revPBE run on diruthenium trioxide [C2/c, No. 15] finished: density of states N(E) averaged over approximately E_F ± 0.4 eV = 0.496 states/eV per atom
GGA-PBE run on nickel disilicide [R-3m, No. 166], Sb_Si, -2% equibiaxial strain parallel to (111), Sb doping level 12.5% finished: density of states N(E) averaged over approximately E_F ± 0.4 eV = 0.360 states/eV per atom
GGA-PBEsol run on Ta₂NbN₃ [P3, No. 143] finished: density of states N(E) averaged over approximately E_F ± 0.4 eV = 0.116 states/eV per atom
PW91 run on Nb₂CN [P3m1, No. 156], neutral Hᵢ, cell size N_atoms = 36 finished: density of states N(E) averaged over approximately E_F ± 0.4 eV = 0.570 states/eV per atom
GGA-PBE run on ordered Hf₀.₅Zr₀.₅N [P-6m2, No. 187], P_N (site 2 of 4), dopant: P, 12.5% finished: density of states N(E) averaged over approximately E_F ± 0.4 eV = 0.267 states/eV per atom
GGA-PBE run on MoW2N3 [R32], Ta substituting for W, 25% Ta finished: density of states N(E) averaged over approximately E_F ± 0.4 eV = 0.518 states/eV per atom
r²SCAN run on Si₄GeC₃ [P-43m, No. 215], neutral V_Si, cell size N_atoms = 32 finished: density of states N(E) averaged over approximately E_F ± 0.4 eV = 0.108 states/eV per atom
GGA-PBEsol run on LiCuZr₄S₈ [I-4m2, No. 119] finished: density of states N(E) averaged over approximately E_F ± 0.4 eV = 0.380 states/eV per atom
r²SCAN run on Ti3Co3Si2Ge [P-6] finished: density of states N(E) averaged over approximately E_F ± 0.4 eV = 0.634 states/eV per atom, spin polarization ratio near the Fermi energy = 7.55 %, maximum spin magnetic moment on a single atom = 0.442 μB
GFN1-xTB (tight binding) run on Si₅C [I-4m2, No. 119], B_C, 1 out of 5 finished: density of states N(E) averaged over approximately E_F ± 0.4 eV = 0.183 states/eV per atom
r²SCAN run on PdGa₅ [I4/mcm, No. 140], neutral V_Ga (10-fold site), cell size N_atoms = 48 finished: density of states N(E) averaged over approximately E_F ± 0.4 eV = 0.268 states/eV per atom
GGA-PBE run on GeSi7 [R3], neutral Ge interstitial, 32-atom cell finished: density of states N(E) averaged over approximately E_F ± 0.4 eV = 0.228 states/eV per atom
DFT-LDA run on HfZrV2S3Se5, sheet finished: density of states N(E) averaged over approximately E_F ± 0.4 eV = 0.508 states/eV per atom, spin polarization ratio near the Fermi energy = 12.94 %, maximum spin magnetic moment on a single atom = 0.508 μB
GGA-PBEsol run on Ta₂NbSi₆ [C222, No. 21], neutral Si_Ta, cell size N_atoms = 36 finished: density of states N(E) averaged over approximately E_F ± 0.4 eV = 0.324 states/eV per atom
rSCAN run on CSi7 [Pm] finished: density of states N(E) averaged over approximately E_F ± 0.4 eV = 0.038 states/eV per atom
DFT-LDA run on TiSSe [P3m1, No. 156] finished: density of states N(E) averaged over approximately E_F ± 0.4 eV = 0.288 states/eV per atom
DFT-LDA run on Li5TlIn [R3m], Cd substituting for Tl, 1 in 4 finished: density of states N(E) averaged over approximately E_F ± 0.4 eV = 0.332 states/eV per atom
GGA-PBEsol run on Pb3CdSn2Se6 [Cmmm] finished: density of states N(E) averaged over approximately E_F ± 0.4 eV = 0.080 states/eV per atom
r²SCAN run on NiCoAl₄ [I422, No. 97] finished: density of states N(E) averaged over approximately E_F ± 0.4 eV = 0.443 states/eV per atom
GGA-PBE run on D023 zirconium trialuminide, Y_Zr, dopant: Y, 25% finished: density of states N(E) averaged over approximately E_F ± 0.4 eV = 0.290 states/eV per atom
GGA-PBEsol run on HfMoAs₂ [Imm2, No. 44] (remark: doubtful: the average over energy may be far from the value at the Fermi level itself, and can even change the other way) finished: density of states N(E) averaged over approximately E_F ± 0.4 eV = 0.276 states/eV per atom
GGA-PBEsol run on HfTiCO [R3m, No. 160], neutral V_Hf, cell size N_atoms = 28 finished: density of states N(E) averaged over approximately E_F ± 0.4 eV = 0.321 states/eV per atom
r2SCAN+D3(BJ) run on skutterudite LaOs₄As₁₂ finished: density of states N(E) averaged over approximately E_F ± 0.4 eV = 0.295 states/eV per atom
r²SCAN run on TiMoS₂Se₂ [P3m1, No. 156], neutral S_Se (next to 3 Ti), cell size N_atoms = 24 (remark: doubtful) finished: density of states N(E) averaged over approximately E_F ± 0.4 eV = 0.198 states/eV per atom